Relaxed structures from a DFT study of interstitial P in InP (F-43m)

They can include metastable forms, forms that only their symmetry keeps from distorting, and reference structures, such as a clean host or a free molecule. Many lattices were held, and may come from another functional. Learned potentials proposed many of the starting structures, and made any amorphous part.

A supercell with the defect (32 In and 33 P atoms, charge +3), relaxed in r2SCAN:
65
Lattice="0 0 11.8134 0 11.8135 0 -11.8135 0 0" pbc="T T T"
P -2.933 5.885 0.022
In -5.934 11.807 0.001
P -1.612 4.561 1.346
P -4.329 7.28 1.395
P -4.465 1.431 1.513
P -10.326 1.469 1.452
P -7.415 4.399 1.507
P -10.295 7.418 1.511
P -7.377 10.326 1.476
P -1.446 10.369 1.506
In -5.917 2.946 2.96
In -8.852 5.912 2.962
In -11.806 8.873 2.958
In -5.935 8.893 3.002
In -8.855 11.807 2.97
In -2.955 11.806 2.965
In -11.706 2.849 3.058
In -2.975 5.926 3.174
P -7.383 1.475 4.43
P -1.5 1.47 4.438
P -10.326 4.455 4.438
P -7.382 7.378 4.432
P -10.337 10.338 4.431
P -4.42 10.337 4.435
P -4.465 4.393 4.476
P -1.441 7.42 4.471
In -5.925 0 5.906
In -8.854 2.936 5.913
In -2.955 2.942 5.916
In -11.803 5.911 5.912
In -5.934 5.906 5.912
In -8.86 8.879 5.903
In -2.954 8.881 5.914
In -11.798 11.807 5.913
P -4.464 7.414 7.349
P -10.336 1.476 7.382
P -4.421 1.472 7.384
P -7.377 4.43 7.394
P -1.446 4.401 7.352
P -10.333 7.378 7.381
P -7.384 10.338 7.383
P -1.479 10.328 7.392
In -2.956 5.911 8.673
In -8.861 0.003 8.841
In -11.805 2.948 8.848
In -5.935 2.905 8.828
In -8.857 5.909 8.837
In -11.763 8.893 8.827
In -5.918 8.871 8.849
In -2.954 11.807 8.839
P -1.441 1.436 10.3
P -7.382 1.474 10.343
P -10.294 4.395 10.302
P -7.42 7.416 10.304
P -10.333 10.339 10.343
P -4.463 10.371 10.306
P -4.329 4.511 10.44
P -1.557 7.281 10.44
In -2.975 2.733 11.794
In -8.851 2.944 11.809
In -11.595 5.925 11.795
In -6.097 5.91 11.81
In -8.857 8.883 11.811
In -2.956 9.047 11.81
In -11.804 11.808 11.809

A supercell with the defect (32 In and 33 P atoms, charge +3), relaxed in PBEsol:
65
Lattice="0 0 11.8134 0 11.8135 0 -11.8135 0 0" pbc="T T T"
In -11.795 0 0
In -5.919 0 0
In -2.95 2.755 0.001
In -8.858 2.934 0.006
P -2.951 5.903 0.004
In -8.859 8.877 0.006
In -2.952 9.054 0.007
P -1.576 4.534 1.374
P -4.328 7.277 1.376
P -4.46 1.436 1.512
P -10.335 1.473 1.47
P -7.419 4.396 1.511
P -10.295 7.414 1.515
P -7.381 10.339 1.468
P -1.439 10.374 1.513
In -11.765 2.904 3.004
In -5.911 2.945 2.962
In -8.858 5.901 2.973
In -11.802 8.867 2.964
In -5.953 8.906 3.004
In -8.858 11.811 2.974
In -2.952 11.809 2.972
In -2.951 5.906 3.152
P -7.383 1.477 4.43
P -1.487 1.474 4.433
P -10.335 4.437 4.434
P -7.385 7.373 4.433
P -10.333 10.335 4.433
P -4.418 10.336 4.435
P -4.459 4.394 4.471
P -1.442 7.418 4.47
In -11.791 0 5.906
In -5.926 0 5.906
In -8.858 2.933 5.909
In -2.952 2.935 5.912
In -11.796 5.907 5.907
In -5.919 5.907 5.906
In -8.859 8.877 5.912
In -2.952 8.876 5.913
P -1.439 4.394 7.347
P -4.46 7.414 7.349
P -10.333 1.474 7.385
P -4.419 1.472 7.384
P -7.381 4.439 7.381
P -10.334 7.371 7.385
P -7.381 10.336 7.384
P -1.482 10.338 7.382
In -2.952 5.9 8.666
In -5.954 2.903 8.813
In -8.859 5.901 8.844
In -11.765 8.906 8.815
In -8.859 11.808 8.843
In -2.952 11.808 8.844
In -11.801 2.942 8.853
In -5.914 8.866 8.854
P -1.442 1.436 10.302
P -7.385 1.473 10.348
P -10.295 4.392 10.306
P -7.426 7.418 10.302
P -10.334 10.336 10.349
P -4.46 10.371 10.306
P -4.328 4.53 10.442
P -1.579 7.279 10.441
In -11.61 5.909 11.812
In -6.108 5.908 11.81

A supercell with the defect (32 In and 33 P atoms, charge +3), relaxed in RPBE:
65
Lattice="0 0 11.8134 0 11.8135 0 -11.8135 0 0" pbc="T T T"
In -5.921 -0.001 -0.001
In -2.951 2.748 0.003
In -8.858 2.932 0.002
In -6.112 5.907 0.001
P -2.951 5.902 0.005
In -8.859 8.879 0.004
In -2.952 9.057 0.007
P -1.57 4.527 1.379
P -4.333 7.282 1.383
P -4.463 1.435 1.515
P -10.335 1.474 1.47
P -7.421 4.394 1.513
P -10.295 7.417 1.515
P -7.379 10.337 1.469
P -1.438 10.375 1.513
In -11.77 2.909 2.997
In -5.914 2.944 2.963
In -8.858 5.904 2.974
In -11.802 8.868 2.964
In -5.946 8.899 2.996
In -8.858 11.81 2.972
In -2.952 11.808 2.973
In -2.951 5.904 3.158
P -7.384 1.476 4.431
P -1.486 1.476 4.431
P -10.336 4.437 4.432
P -7.383 7.375 4.432
P -10.333 10.335 4.433
P -4.419 10.334 4.433
P -4.463 4.392 4.472
P -1.442 7.419 4.47
In -11.792 0.001 5.906
In -5.922 0.001 5.906
In -8.858 2.934 5.91
In -2.952 2.933 5.912
In -11.794 5.907 5.907
In -5.921 5.908 5.907
In -8.859 8.877 5.912
In -2.952 8.877 5.913
P -1.439 4.394 7.346
P -4.462 7.416 7.35
P -10.333 1.474 7.385
P -4.42 1.474 7.386
P -7.379 4.438 7.383
P -10.336 7.373 7.386
P -7.38 10.337 7.383
P -1.481 10.337 7.383
In -2.952 5.901 8.663
In -5.945 2.912 8.822
In -8.859 5.902 8.841
In -11.774 8.898 8.822
In -8.858 11.808 8.843
In -2.952 11.808 8.842
In -11.802 2.943 8.853
In -5.915 8.867 8.855
P -1.442 1.436 10.3
P -7.382 1.474 10.345
P -10.295 4.392 10.303
P -7.425 7.418 10.302
P -10.336 10.334 10.346
P -4.461 10.371 10.305
P -4.333 4.525 10.438
P -1.572 7.285 10.436
In -11.794 0 11.812
In -11.606 5.909 11.812
